Computed values

| Formula | Symmetry | System | Functional | Remark | Result |
|---|---|---|---|---|---|
| PdAu2Zn2 | #166 | - | MVS | - | reflectance at 589 nm 75.25 %; 589 nm refractive index 1.183; extinction coefficient at 589 nm 3.789; 193 nm refractive index 1.332; extinction coefficient at 193 nm 1.527 |
| Ta2TiWCo8 | #115 | at 2 GPa | N12 | - | reflectance at 589 nm 59.97 %; 589 nm refractive index 3.068; extinction coefficient at 589 nm 3.756; 193 nm refractive index 0.875; extinction coefficient at 193 nm 2.445 |
| MnGaNO | #29 | same cell size and shape as ZnGaNO | HSE06 | doubtful | reflectance at 589 nm 14.52 %; extinction coefficient at 589 nm 0.139 |
| alpha-tantalum hemicarbide | #164 | +3.38% [1-100]/[0001] shear strain | TASK | - | reflectance at 589 nm 50.49 %; 589 nm refractive index 3.486; extinction coefficient at 589 nm 2.835; 193 nm refractive index 2.206; extinction coefficient at 193 nm 2.133 |